Computed values

[HSE06] Ba5Sb2O2 [C2/m]: theoretical E_g^dir = 0.45 eV